Calculated properties

SrCuInS₃ (P2₁/m, #11) was studied in DFT-r2SCAN, where its maximum polar LO phonon wavenumber equals 305 1/cm. Within r2SCAN+U and HSE06, NaCrW₂O₈ (P2/c, #13) is found to have a maximum polar LO phonon wavenumber of 998 1/cm. GeTaF₇ (P2₁, #4) was studied in r2SCAN and r2SCAN+rVV10, where its maximum polar LO phonon wavenumber equals 708 1/cm. ZnBeSe₂ (Pmn2₁, #31) was studied in DFT-r2SCAN, where its maximum polar LO phonon wavenumber equals 538 1/cm. ScIn(AsO₄)₂ (I4̄m2, #119) was studied in DFT-r2SCAN, where its maximum polar LO phonon wavenumber equals 938 1/cm. CuAlCr4Se8 (F-43m) was studied in r2SCAN and HSE06, where its maximum polar LO phonon wavenumber equals 353 1/cm. Within DFT-r2SCAN, praseodymium stannate pyrochlore is found to have a maximum polar LO phonon wavenumber of 659 1/cm. Ca₃Co₂O₆ (C2/c, #15) was studied in r2SCAN+U and HSE06, where its maximum polar LO phonon wavenumber equals 672 1/cm. Within r2SCAN+U and HSE06, K2PbNi(NO2)6 (Fm-3) is found to have a maximum polar LO phonon wavenumber of 1379 1/cm. Within r2SCAN and HSE06, SrPd₂F₈ (C2/m, #12) is found to have a maximum polar LO phonon wavenumber of 658 1/cm. Within DFT-r2SCAN, barium gallate (BaGa₂O₄) (Cmc2₁, #36) is found to have a maximum polar LO phonon wavenumber of 834 1/cm. Within r2SCAN+U and HSE06, AgCuCr2O4 (P-6m2) is found to have a maximum polar LO phonon wavenumber of 758 1/cm. Within r2SCAN and HSE06, poitevinite (CuSO₄·H₂O) is found to have a maximum polar LO phonon wavenumber of 3491 1/cm. YInSe₃ (R3m, #160) was studied in r2SCAN and r2SCAN+rVV10, where its maximum polar LO phonon wavenumber equals 266 1/cm. Within DFT-r2SCAN, Ca₅Al₂Si₃O₁₄ (C2/c, #15) is found to have a maximum polar LO phonon wavenumber of 1139 1/cm. Sr₃Cr₂HfO₉ (C2, #5) was studied in r2SCAN+U and HSE06, where its maximum polar LO phonon wavenumber equals 850 1/cm. Within DFT-r2SCAN, cesium hexafluorotitanate (Cs₂TiF₆) (P3̄m1, #164) is found to have a maximum polar LO phonon wavenumber of 647 1/cm. Within r2SCAN and r2SCAN+rVV10, RbHf2Br9 (P2/c) is found to have a maximum polar LO phonon wavenumber of 251 1/cm. La3BiO3 (C2/m) was studied in DFT-r2SCAN, where its maximum polar LO phonon wavenumber equals 509 1/cm. Within DFT-r2SCAN, barium diselenite (BaSe₂O₅) (P2₁/c, #14) is found to have a maximum polar LO phonon wavenumber of 875 1/cm. Within r2SCAN and r2SCAN+rVV10, SbBO₃ (Cc, #9) is found to have a maximum polar LO phonon wavenumber of 1414 1/cm. strontium hydride iodide (SrHI) (P4/nmm, #129) was studied in r2SCAN and r2SCAN+rVV10, where its maximum polar LO phonon wavenumber equals 1001 1/cm. BaAg2TiS4 (I222) was studied in DFT-r2SCAN, where its maximum polar LO phonon wavenumber equals 440 1/cm. Within r2SCAN and r2SCAN+rVV10, YInS₂ (R3m, #160) is found to have a maximum polar LO phonon wavenumber of 312 1/cm.